Mo (space group #229), unsupported Ø 2.11 nm nanowire with [111] axial orientation, made, 61 atoms per unit cell by RPBE on rescaled r2SCAN geometries (remark: not checked against measurements) => energy ΔE above the bulk crystalline phase (T = 0 K) 0.520 eV/atom, excess energy per unit nominal surface area at 0 K 2.77 J/m^2
Os (space group #194), free-standing (0001) nanofilm (thickness 1.51 nm), 7 ML thick by PBEsol on rescaled r2SCAN geometries (remark: not checked against measurements) => energy ΔE above the bulk crystalline phase (T = 0 K) 0.389 eV/atom, excess energy per unit nominal surface area at 0 K 3.37 J/m^2
MoP (space group #187), free-standing (10-10) nanofilm (thickness 1.68 nm), asymmetric slab of 12 atomic layers, P-terminated top surface by RPBE on rescaled r2SCAN geometries (remark: not checked against measurements) => energy ΔE above the bulk crystalline phase (T = 0 K) 0.209 eV/atom, excess energy per unit nominal surface area at 0 K 1.93 J/m^2
Mo3Al (space group #223), unsupported Ø 0.48 nm nanowire with [100] axial orientation, made, 6-atom Al2Mo4 repeat unit by DFT-r2SCAN (remark: not checked against measurements) => energy per atom relative to the bulk crystal at 0 K (excess atoms referenced to Al metal) 2.146 eV/atom, excess energy per unit nominal surface area at 0 K with metallic aluminum as the reference for surplus atoms 2.74 J/m^2
IrAl (space group Pm-3m), free-standing 0.96 nm diameter [100] nanowire, 16 atoms per repeat, as Al8Ir8 by PBEsol on rescaled r2SCAN geometries (remark: not checked against measurements) => energy ΔE above the bulk crystalline phase (T = 0 K) 0.912 eV/atom, excess energy per unit nominal surface area at 0 K 2.61 J/m^2
Ru (space group #194), free-standing (10-10) nanofilm (thickness 0.94 nm), slab of 8 atomic layers cleaved to leave Ru 0.78 Å above the underlying plane on each face by PBEsol on rescaled r2SCAN geometries (remark: not checked against measurements) => energy ΔE above the bulk crystalline phase (T = 0 K) 0.612 eV/atom, excess energy per unit nominal surface area at 0 K 3.43 J/m^2
CoAl (space group #221), free-standing (100) nanofilm (thickness 1.84 nm), atomic layers: 13, termination: Al on both faces by RPBE on rescaled PBEsol geometries (remark: not checked against measurements) => energy per atom relative to the bulk crystal at 0 K (excess atoms referenced to Al metal) 0.097 eV/atom, excess energy per unit nominal surface area at 0 K with metallic aluminum as the reference for surplus atoms 1.23 J/m^2
TiN (space group #225), free-standing (100) nanofilm (thickness 1.48 nm), 7 ML thick by DFT-r2SCAN (remark: not checked against measurements) => energy ΔE above the bulk crystalline phase (T = 0 K) 0.120 eV/atom, excess energy per unit nominal surface area at 0 K 1.51 J/m^2